Simulation summary

Formula; Symmetry; Case; Method; Remark; Result
o-Hf0.75Zr0.25O2 (Pca2₁, polar) with 3.12% of O sites vacant and uncompensated; -; stress-free, one quasi-random Hf24Zr8O62 cell, uniform polarization reversal through the tetragonal structure; r2SCAN+rVV10; -; "mean travel of the anions relative to the cations 0.604 Å; effective charge of an anion over its travel -1.95 e"
Cu(100) with Cr in a quarter of its top layer; -; -; RPBE; the added element's arrangement is assumed; work function 4.14 eV
the reaction NO* → N* + O* on Ru(0001); -; -; RPBE//rev-vdW-DF2; not checked against measurements; reaction energy (each species adsorbed separately) -2.04 eV
SiMe2(NMe2)2 adsorbed on α-cristobalite SiO2(101) with 4.9 Si-CH3 per nm²; -; coverage 0.61 per nm², intact; rev-vdW-DF2//r2SCAN+rVV10; not checked against measurements; adsorption energy (negative if bound) -0.43 eV
the reaction CH2C* → CH2* + C* on N/Ti-terminated TiN(100); -; -; RPBE//rev-vdW-DF2; "the surface itself rearranges; only an estimate, as no saddle converged; the top lies below the separated reactants or products"; activation barrier from the adsorbed reactant 1.62 eV
SiO2 on Si(110); -; Si dangling bond (backed by three Si, a centre of the Pb family) near the interface, 0.7 Å into the Si from interface 2, total charge 0, reaction: Si• + HF → Si-F + H; r²SCAN; "one path at one site in one model; the released atom ends up bonded, not free; an end point may not be fully relaxed; more than one step, with one saddle converged; not checked against measurements"; energy of the transition state relative to the neutral dangling bond alone and HF in the gas 0.95 eV
SiH2Cl(a) → SiHCl(a) + H(a) on CoSi(100)-Co/Si; -; -; optB88-vdW//rev-vdW-DF2; "the same calculation in rev-vdW-DF2 missed its lab check; the top lies below the separated reactants or products"; activation barrier from the adsorbed reactant 0.19 eV
pair of neutral K and Ca atoms in vacuum; -; lowest electronic state found, positive if the Ca end is positive; scalar-relativistic r2SCAN; -; "dipole moment (0.5 Å apart) 1.16 D; dipole moment (0.6 Å apart) 0.23 D; dipole moment (0.7 Å apart) 0.19 D; dipole moment (0.8 Å apart) 0.33 D; dipole moment (0.9 Å apart) 0.35 D; dipole moment (1 Å apart) 0.32 D"
amorphous InGaZnO4 generated with a cooling rate of 3 K/ps; -; "Ga atom (bonded to 4 O; 2.75 Å from the defect) at interstitial H (charge -1; as H on metal; nearest metals Zn at 1.8 Å, In at 2.0 Å, In at 2.4 Å, Ga at 2.7 Å and Ga at 2.7 Å)"; r²SCAN; "such values missed their lab check; a learned potential made the glass; usually not the lowest form at this charge"; "quadrupole coupling C_Q of ⁷¹Ga 19.0 MHz; field-gradient asymmetry η 0.30"
electron-attachment-induced cleavage of vapor-phase GeH2(PH3) into neutral GeH(PH3) and the atomic hydrogen anion; -; -; CCSD(T)//ωB97X-D3(BJ); not checked against measurements; thermochemical threshold energy at 0 K 2.22 eV
pair of neutral Rb and W atoms in vacuum; -; lowest electronic state found, head-on collision, by centre-of-mass energy; scalar-relativistic r2SCAN; "not checked against measurements; lacks spin-orbit coupling, which matters here"; "distance of closest approach (at 1 eV) 2.306 Å; distance of closest approach (at 3 eV) 2.072 Å; distance of closest approach (at 10 eV) 1.771 Å; distance of closest approach (at 30 eV) 1.488 Å; distance of closest approach (at 100 eV) 1.190 Å"
Al4Ca; I4/mmm; Al-Ca divacancy; PBEsol; the same calculation in r2SCAN missed its lab check on diffusion in compounds; effective formation energy (stoichiometric crystal at 300 °C) 0.99 eV
HfCp2Cl2 adsorbed on bare Co(0001); -; coverage 1.19 per nm², intact; vdW-DF2; the same calculation in r2SCAN+rVV10 missed its lab check; adsorption energy (negative if bound) -0.61 eV
the gas-phase dissociative ionization e⁻ + ZnH(iPr) → Zn(iPr) + H⁺ + 2 e⁻; -; -; PBE0-D3(BJ)//ωB97X-D3(BJ); not checked against measurements; thermochemical threshold energy at 0 K 16.72 eV
non-crystalline Al2O3 with 7.2 surface OH groups per square nanometer; -; "isopropoxodimethylaluminium adsorbed on a full inhibitor layer of (dimethylamino)trimethylsilane (bound by SiMe3(NMe2) + H* → SiC3H9* + C2H7N; 2.7 per nm²), less one molecule per cell,, 1.11 nm² cell"; rev-vdW-DF2//r2SCAN+rVV10; "not checked against measurements; one patch of a glass that a learned potential made; the slab has a lower form"; molecular adsorption energy (negative if bound) -2.14 eV
aqueous cleavage of the Si-O bond of SiH2(SiH3)-OH (a cluster model of silicon) by F⁻; -; 3 further explicit waters, etchant at 1 mol/L, associative path; ωB97M-V/SMD//B3LYP-D4; this method missed its lab check; "electronic energy of the reactant complex relative to the separated reactants -43.6 kJ/mol; electronic energy of the intermediate relative to the separated reactants (adduct) -40.9 kJ/mol; electronic energy of the product complex relative to the separated reactants -41.0 kJ/mol"